DFT results

[HSE06+D3(BJ)] near-interface nitrogen vacancy in the hBN/monolayer WSe₂ heterostructure, 5.1 Å into the h-BN from interface 1, at a site bonded to 3 B (remark: one site in one model; this method missed its lab check): isotropic hyperfine coupling constant A_iso of the 11B nucleus with the most spin density, charge state 0 = 244.3 MHz